Simulation summary

Mo4Co2CuNi (Pmm2) by PBEsol => atomic volume 12.7 A^3/atom